Computed values

(2×1)-reconstructed Ge(100) with one H on every dimer atom after H→Br exchange of 0.8 per nm², reaction H(surface) + HBr(g) → Br(surface) + H2(g), 1.28 nm² supercell
functional: (RPA+rSE)@PBEsol//r²SCAN+rVV10
remark: r2SCAN+rVV10 missed its lab check on metals
average ΔE of reaction over the coverage range from zero to the present coverage: -0.95 eV

interstitial hydrogen near the interface between amorphous Al<sub>2</sub>O<sub>3</sub> and the underlying amorphous SiO<sub>2</sub>, within amorphous Al<sub>2</sub>O<sub>3</sub>, 2.6 Å off interface 1, attached to 1 O in charge state q = +1, to 2 Al in charge state q = -1
functional: DFT-r2SCAN
remark: one site in one model; a metastable level in HSE06; includes a wider rearrangement of the stack; the H stays a proton, with its electrons on the stack's own atoms; its depth differs with its charge; the same calculation in HSE06 missed its lab check
E<sub>t</sub> − E<sub>v</sub> (0/-1), a-Al<sub>2</sub>O<sub>3</sub>: 1.36 eV

ZrSiO4 [I41/amd], Al on Si's site next to interstitial H, in its lowest form at each charge
functional: HSEsol
remark: not checked against measurements
transition level ε(+/0) measured from the VBM: 0.21 eV
pressure coefficient of the (+1/0) charge transition level with respect to the valence band edge: -2 meV/GPa
pressure coefficient of E<sub>C</sub> − ε(+1/0): 28 meV/GPa

interstitial indium near the interface between amorphous Al<sub>2</sub>O<sub>3</sub> and the underlying amorphous InGa<sub>3</sub>Zn<sub>2</sub>O<sub>8</sub>, depth 1.7 Å in amorphous InGa<sub>3</sub>Zn<sub>2</sub>O<sub>8</sub> measured from interface 1, bonds to 5 O in the +3 charge state and to 3 O and 1 Zn in the +1 state
functional: TASK
remark: one site in one model; shallow levels aren't counted; includes a wider rearrangement of the stack
q(E<sub>F</sub> = E<sub>VBM</sub>), a-InGa<sub>3</sub>Zn<sub>2</sub>O<sub>8</sub>: 3 e
q(E<sub>F</sub> = E<sub>CBM</sub>), a-InGa<sub>3</sub>Zn<sub>2</sub>O<sub>8</sub>: 1 e

adsorbate-free m-ZrO<sub>2</sub>(001), etch step NF3(g) → F (on 2 Zr) + NF2 (near the surface, with no covalent bond to it) (NF3 breaking its N-F bond), 1.07 nm² supercell
functional: rev-vdW-DF2//r²SCAN+rVV10
remark: not checked against measurements; the surface is metastable, as it has a lower form
binding energy of the reactant on the surface before reaction (negative if bound): -0.31 eV
reaction energy from the separated reactants to the product: -0.58 eV

ordered Hf<sub>0.5</sub>Zr<sub>0.5</sub>O<sub>2</sub> [Pc], lanthanum–tungsten complex (LaZr–WHf), polar orthorhombic polymorph, (001) planes occupied alternately by hafnium and zirconium, defect with net charge 0, electron spin 1/2 and symmetry close to C1
functional: PBEsol on HSE06 geometries
total net spin on hafnium atoms: 0.01 electrons
total net spin on lanthanum atoms: 0.00 electrons
total net spin on oxygen atoms: 0.25 electrons
total net spin on tungsten atoms: 0.68 electrons
total net spin on zirconium atoms: 0.06 electrons

amorphous In-Ga-Zn oxide (In:Ga:Zn = 1:3:2), O atom (neighbours Ga at 1.89 Å (which has 5 O), Ga at 1.90 Å (4 O), Zn at 1.95 Å (4 O), Zn at 2.32 Å (5 O)), defect-free, quenched sample 6, 1 eV broadening, energy scale calibrated to ZnO's measured peak
functional: r²SCAN with a full core hole
remark: not checked against measurements; a learned potential made the glass
maximum cross section σ<sub>max</sub> of the sole O K-edge absorption peak: 1.21 Mb

single O<sub>2</sub> molecule on suspended graphene with a two-atom vacancy surrounded by 4 O dopants substituting the rim carbons, physisorbed
functional: rev-vdW-DF2 on r²SCAN+rVV10 geometries
total m<sub>spin</sub>: 1.96 μ_B

amorphous oxide with a metal composition of In:Ga:Zn = 1:4:1, O atom (bonded to 1 In and 2 Ga; 3.32 Å from the defect) at interstitial H (charge -1; as a hydroxyl; nearest metals Ga at 2.2 Å, Ga at 2.7 Å, Ga at 2.7 Å, Ga at 2.8 Å and In at 3.0 Å)
functional: DFT-r2SCAN
remark: such values missed their lab check; a learned potential made the glass; metals trap two of the electrons, and in HSE06 such forms are almost never as stable as charge +1; includes a lasting rearrangement of the glass
¹⁷O quadrupolar coupling constant C_Q: 4.97 MHz
electric field gradient asymmetry parameter: 0.72

amorphous Ga-Zn oxide (Ga:Zn = 2:1), O atom (bonded to 1 Ga and 3 Zn; 3.67 Å from the defect) at interstitial H (charge -1; as a hydroxyl; nearest metals Ga at 2.5 Å, Zn at 2.5 Å, Ga at 2.5 Å, Ga at 2.7 Å and Ga at 2.8 Å)
functional: DFT-r2SCAN
remark: such values missed their lab check; a learned potential made the glass; metals trap two of the electrons
¹⁷O quadrupolar coupling constant C_Q: 2.34 MHz
electric field gradient asymmetry parameter: 0.89

monoclinic ZrO<sub>2</sub> of space group P21/c doped with Y at a 6.25% cation-site fraction and H at a 3.12% anion-site fraction, fully relaxed Zr<sub>30</sub>Y<sub>2</sub>O<sub>62</sub>H<sub>2</sub> supercell, one special quasi-random structure
functional: HSE06 on r²SCAN+rVV10 geometries
remark: not checked against measurements
ΔE relative to the polar Pca2_1 phase: -57.3 meV per formula unit

MgZn7Se8 [F-43m], interstitial Ti, an ordered alloy
functional: DFT-HSE06
remark: a lower state may be missing; a charge may not be stable; a further charge may be stable; this method missed its lab check
highest thermodynamically stable charge state: 3 e

dissociation Rh(CH<sub>2</sub>CHCH<sub>2</sub>)(CO)<sub>2</sub>* → Rh(CO)<sub>2</sub>* + CH<sub>2</sub>CHCH<sub>2</sub>* on the Si-terminated RhSi(011) surface (MnP structure, axis setting b < a < c) precovered with 12.6 Si atoms per nm², supercell area of 1.58 nm²
functional: optB88-vdW//rev-vdW-DF2
remark: the same calculation in rev-vdW-DF2 missed its lab check on clean surfaces' barriers; an adsorbed state may be short-lived; the search may have missed a lower arrangement of the layer
transition-state energy relative to the adsorbed reactant: 0.19 eV

B1 MgO, substitutional zirconium impurity at the magnesium site (ZrMg), charge +1, spin 1/2, about D4h symmetry, nucleus: O with 1 Zr at 2.10 Å and 5 Mg at 2.13 to 2.17 Å, 2.1 Å from the atom with the most spin, mean of 2 alike
functional: r²SCAN on HSE06 geometries
remark: in a test radical the isotropic part was over 25% off the all-electron value
isotropic ¹⁷O hyperfine constant A<sub>iso</sub>: 1.68 MHz
anisotropic ¹⁷O hyperfine coupling constant b (A∥ = a + 2b): -0.61 MHz

hexagonal AlCTa<sub>2</sub> [P6<sub>3</sub>/mmc], additional atom of cadmium, kick-out configuration on an Al site
functional: DFT-r2SCAN
magnetic moment on the Cd atom: 0 μ_B
relaxation volume: 16.7 Å3
closest Cd-Ta contact: 2.88 angstrom
closest Cd-Al contact: 3.02 angstrom

cubic CdTe [F-43m], isotropic in-plane tensile strain, (111) orientation, out-of-plane lattice spacing optimized
functional: DFT-r2SCAN
length of the most stretched Cd–Te bond at 0% biaxial strain: 2.838 angstrom
length of the most stretched Cd–Te bond at 0.8% biaxial strain: 2.849 angstrom
length of the most stretched Cd–Te bond at 2% biaxial strain: 2.867 angstrom
length of the most stretched Cd–Te bond at 4% biaxial strain: 2.901 angstrom
length of the most stretched Cd–Te bond at 6% biaxial strain: 2.939 angstrom
length of the most stretched Cd–Te bond at 8% biaxial strain: 2.980 angstrom

clean Ir(111) single-crystal surface, ordered monolayer of the sulfonic acid C4H10O3S (R-SO3H → RSO3* + ½ H2, R = butyl), 3.93 molecules/nm², 1 per cell
functional: rev-vdW-DF2
remark: this kind of calculation missed its lab check; such tilts were far too large
tail-group tilt (from surface normal): 38 degrees

the transition state of the gas-phase protolysis Pt(MeCp)(CH3)2(NH2) + NH3 → Pt(MeCp)(CH3)(NH2)2 + CH4, singlet path
functional: ωB97X-D3(BJ)
distance between the H and C atoms of the bond being made: 1.35 angstrom
Mayer's bond order for the nascent hydrogen-carbon bond: 0.53

H interstitial in amorphous In-Sn-Zn-O (In:Sn:Zn = 3:1:2), site mean, E<sub>F</sub> set to the CBM, μ = ½E(H<sub>2</sub>)
functional: DFT-r2SCAN
remark: a learned potential made the glass; not checked against measurements
formation energy at charge +1: -1.25 eV
E<sub>form</sub> at charge -1 (only hydride sites included at charge -1): 1.46 eV

α-quartz SiO2 [P3221], Sn on Si's site next to interstitial Cu, charge 0, spin 1/2, about C1 symmetry, nucleus: O with 1 Si at 1.59 Å and 1 Sn at 1.97 Å, 1.97 Å from the atom with the most spin
functional: DFT-HSE06
remark: this charge is never the stable one
isotropic ¹⁷O hyperfine constant A<sub>iso</sub>: -113 MHz
anisotropic ¹⁷O hyperfine coupling constant b (A∥ = a + 2b): -23.5 MHz
C<sub>Q</sub>(¹⁷O): -4.34 MHz
asymmetry parameter η: 0.79
local spin population from Voronoi analysis: 0.142 electrons
integrated s spin density inside the atomic PAW sphere: 0.013 electrons

hydroxylated bixbyite In<sub>2</sub>O<sub>3</sub>(111) (3.4 bridging OH nm⁻²), etch step *In + *OH + HF(g) → *In-F + H2O(g) (HF turning OH into H2O), cell area 1.78 nm²
functional: rev-vdW-DF2//r²SCAN+rVV10
remark: not checked against measurements; includes a rearrangement after desorption
E<sub>des</sub> of the gaseous product: 0.77 eV

the gas-phase ion-pair formation e⁻ + Co(vtms)(CO)(NO) → Co(CO)(NO)⁻ + SiMe3(vinyl)⁺ + e⁻, vtms: vinyltrimethylsilane
functional: ωB97M-V//ωB97X-D3(BJ)
remark: not checked against measurements; spin-contaminated
thermochemical threshold at 0 K: 9.03 eV

fluorinated monoclinic HfO<sub>2</sub>(-111) with 18.3 × 10¹⁴ F atoms/cm², one impact of a neutral 25 eV Xe atom, normal incidence at 0 K, aimed 0.1 Å off the highest Hf, the path missing an F 1.8 Å above the top by 0.54 Å and a top-level Hf by 0.10 Å
functional: r²SCAN molecular dynamics
remark: not checked against measurements; one trajectory, not a mean
Xe reflection angle (from the surface normal): 15 degrees
Xe scattering angle on reflection (0 = undeflected): 165 degrees

polar orthorhombic (Pca21) HfO2 with La on 6.25% of the cation sites and compensating vacancies on 1.56% of the O sites, (111) film at +3% biaxial strain, one quasi-random Hf30La2O63 cell
functional: r²SCAN+rVV10
remark: not checked against measurements
theoretical bandgap energy (counting any defect levels): 4.06 eV

Mo(NH<sub>3</sub>)Cl<sub>5</sub>* → Mo(HCl)(NH<sub>2</sub>)Cl<sub>4</sub>* on the Mo/N-terminated β-Mo<sub>2</sub>N(001) surface
functional: r²SCAN+rVV10//rev-vdW-DF2
remark: this method puts whole depositions too far uphill; may include the slab's own magnetism
reaction energy for separately adsorbed reactants and products: 1.26 eV

amorphous Ga<sub>2</sub>O<sub>3</sub>, Ga atom (with a share of the trapped electrons; neighbours O at 1.83, 1.87 and 1.97 Å; nearest metal Ga at 2.52 Å; 1.8 Å from the defect) at an O vacancy (charge 0; the missing O was bonded to 3 Ga; nearest metals Ga at 1.4 Å, Ga at 1.8 Å, Ga at 2.2 Å, Ga at 2.8 Å and Ga at 3.0 Å)
functional: HSE06 ΔSCF on r²SCAN geometries
remark: not checked against measurements; a learned potential made the glass
Ga 2p chemical shift in binding energy, referenced to the average of all Ga sites in the defect-free film: -0.49 eV

Sc:HfO<sub>2</sub> in the antipolar Pbca phase, 12.5 cation% Sc, with compensating V_O on 3.12% of O sites, epitaxially strained to the (001) plane of the polar phase at -2% biaxial strain, in its own lowest-energy orientation, single Hf<sub>28</sub>Sc<sub>4</sub>O<sub>62</sub> SQS
functional: DFT-r2SCAN
remark: not checked against measurements
film energy relative to the polar orthorhombic phase (Pca2_1) film: -41.3 meV per formula unit

orthorhombic Pmc2₁ MgZnO<sub>2</sub> with Sb at 1.3×10²¹ cm⁻³ on 6.25% of Zn sites, ordered (non-random) alloy, ordered array of neutral dopants, undoped-host r2SCAN cell, site point group Cs, SOC off
functional: DFT-r2SCAN
remark: not checked against measurements; another form is close in energy, and other methods may prefer it; the Fermi level is uncertain
electron Fermi energy referenced to the conduction band edge: 0.682 eV

atomic I on Mo<sub>3</sub>Si(110), Si termination, precovered by 11.8 Si per nm², supercell area of 1.35 nm²
functional: rev-vdW-DF2
remark: the surface itself rearranges
total net Bader charge summed over the adsorbate atoms: -0.43 e
ΔΦ<sub>ads</sub>: 0.18 eV
wavenumber of the stiffest harmonic adsorbate mode: 133 cm⁻¹

amorphous indium-gallium oxide (2:1 In:Ga), O atom (neighbours Ga at 1.88 Å (which has 5 O), In at 2.06 Å (5 O), In at 2.29 Å (6 O), In at 2.39 Å (6 O); 2.56 Å from the defect) at interstitial H (charge -1; as H on metal; nearest metals In at 1.7 Å, Ga at 2.6 Å, In at 2.8 Å, In at 3.0 Å and In at 3.4 Å)
functional: HSE06 ΔSCF on r²SCAN geometries
remark: not checked against measurements; a learned potential made the glass; usually not the lowest form at this charge; includes a lasting rearrangement of the glass; without the cell's charged background, about 0.2 eV higher per unit of positive charge
O 1s chemical shift in binding energy, referenced to the average of all O sites in the defect-free film: -0.05 eV

reaction Ti(N(CH3)2)2Cl2* → Ti(N(CH3)2)2Cl* + Cl* on Al-terminated Al3Ti(110) precovered with 2.9 CH3CH(CH2)CH3 per nm², supercell area of 1.4 nm²
functional: RPBE//rev-vdW-DF2
remark: the barrier may be too high, as the path starts above the reactants' lowest state; the layer rearranges into a higher form than its reference, and a lower one may exist; the search may have missed a lower arrangement of the layer
transition-state energy relative to the gas-phase reactant: 2.72 eV
coverage-induced shift of the transition-state energy from its clean-surface value, both relative to the gas phase: 2.49 eV

one Se atom on free-standing monolayer 1H-MoS2 with two S vacancies, one in each face and as close as they can be, at the transition state for passing through
functional: r²SCAN+rVV10
remark: bonds of the sheet break open
absolute height relative to the sheet midplane: 0.00 angstrom
AIM atomic charge q(Se): -0.58 e
local magnetic moment of Se (PAW sphere): 0.07 μ_B
shortest distance between the guest Se and the Mo atoms of the sheet: 2.29 angstrom
largest atomic shift in the 2D host lattice: 0.66 angstrom
ΔE<sub>def</sub> of the membrane: 4.26 eV